First-principles data

Formula & Case & Theory & Remark & Result \\
\hline
the reactant complex of the gas-phase oxidative addition Rh(CH2CHCH2)(CO) + SiH2Cl2 → Rh(CH2CHCH2)(SiH2Cl)Cl(CO) & singlet & PW6B95-D3(BJ)//ωB97X-D3(BJ) & not checked against measurements & 298 K enthalpy referenced to the isolated reactants -133.0 kJ mol⁻¹ \\
Si-N bond scission by aqueous H3PO4 in Si(OH)3-NHSi(NH2)3 (a model cluster for Si3N4) & 3 extra explicit H2O, [etchant] = 1 M, associative pathway & LC-ωPBE-D3(BJ)/SMD//B3LYP-D4 & this method missed its lab check; in ωB97M-V/SMD it lies below a neighboring minimum, so is no barrier from that side & ΔG of TS2 vs. separated reactants (Si–N cleavage, 25 °C) -8.2 kJ mol⁻¹ \\
gaseous CaS & name: calcium monosulfide & binary-encounter-Bethe (BEB) theory on G0W0 levels//ωB97X-D3(BJ) & not checked against measurements & electron impact energy at maximum σ_ion 38 eV \\
amorphous multicomponent oxide with In, Ga and Zn cations in a mole ratio of 2:3:1 & mean spectrum of 8 random O atoms, undefected host, quenched structure no. 1, broadening width 1 eV, energies corrected to reproduce the experimental peak in ZnO & LAK with a full core hole on r2SCAN geometries & not checked against measurements; a learned potential made the glass & peak photoabsorption cross section in the single-peaked O K-edge spectrum 0.98 Mb \\